Sr5Ru2N7 in P-1 by HSE06 hybrid DFT -> highest Ru on-site moment magnitude within atom-centered spheres 0.75 Bohr magnetons, highest N on-site moment magnitude within atom-centered spheres 0.13 Bohr magnetons
Co9S8 in No. 225 by r2SCAN meta-GGA -> Fermi-level density of states 0.30 per eV per atom
V3MoS8 in No. 8 by r2SCAN+rVV10 -> magnetic moment at the Mo site 0.04 Bohr magnetons
Ru2ZrAl in No. 123 by r2SCAN meta-GGA -> ruthenium 4d density of states at the Fermi energy per eV per ruthenium atom 0.46, zirconium 4d density of states at the Fermi energy per eV per zirconium atom 0.34, aluminum 3p density of states at the Fermi energy per eV per aluminum atom 0.29